First-principles data

[DD-PBE0 on HSE06 geometries] monoclinic hafnia (space group P21/c), Br incorporated on the O sublattice (Br_O), charge +2, spin 1/2, on the O site with 3 Hf at a mean 2.08 Å, about C1 symmetry, nucleus: Br with 2 O at 2.34 to 2.55 Å and 4 Hf at 2.52 to 3.00 Å, part of the defect, 2.34 Å from the atom with the most spin (remark: this charge is never the stable one): quadrupole coupling eQVzz/h of ⁷⁹Br = 235 MHz, net spin on the atom (in its Voronoi cell) = 0.293 electrons